Computed values

1. GeICl (space group Pnma): DFT (r2SCAN) mean atomic volume 32.3 Å³/atom
2. CsKSnClF3 (space group Pnma): r²SCAN+rVV10 theoretical bandgap energy 3.01 eV